{"compound": "Li2LaBiTe4", "space_group": "No. 10", "method": "HISS+SOC", "remark": "doubtful", "average electron effective mass [m_0]": 0.39}
{"compound": "CsRb2InBr4", "space_group": "No. 10", "method": "r2SCAN+rVV10", "average electron effective mass [m_0]": 0.63}
{"compound": "Ca2ThTeS3", "space_group": "Amm2", "method": "r2SCAN meta-GGA", "average electron effective mass [m_0]": 0.54}
{"compound": "ZnIn2S2Se2", "space_group": "P1", "method": "r2SCAN meta-GGA", "average electron effective mass [m_0]": 0.18}
{"compound": "Be2CuGaTe4", "space_group": "No. 121", "method": "HSE06 hybrid DFT", "average electron effective mass [m_0]": 0.33}
{"compound": "Mg2Cd3S4Se", "space_group": "No. 160", "method": "DFT (PBEsol)", "average electron effective mass [m_0]": 0.16}
{"compound": "Sr3PBr3", "space_group": "No. 221", "method": "r2SCAN meta-GGA", "average electron effective mass [m_0]": 0.42}
{"compound": "SnGeSi2O8", "space_group": "C2/m", "method": "DFT (PBEsol)", "average electron effective mass [m_0]": 0.30}
{"compound": "AgCd2AlSe4", "space_group": "No. 121", "method": "DFT (PBEsol)", "average electron effective mass [m_0]": 0.09}
{"compound": "Cu2InAlS3Se", "space_group": "No. 1", "method": "HSE06 hybrid DFT", "average electron effective mass [m_0]": 0.20}
{"compound": "CsIn4I5", "space_group": "I4/m", "method": "r2SCAN+rVV10", "average electron effective mass [m_0]": 0.44}
{"compound": "LiICl2", "space_group": "R-3m", "method": "rMS-RPBEl", "remark": "doubtful: it relaxed to a cell whose proportions differ from the given one's by over 8%", "average electron effective mass [m_0]": 5.21}